Computed values

Calculations on Sc3Ga2B4Al3N12 (P3, no. 143) with MACE-MPA-0 (machine-learned potential) (remark: doubtful: the cell and its end members may not have kept one structure) yield an energy of mixing from ScGa2AlN4 and ScB2AlN4 in the P3m1 structure of -16.12 meV/atom.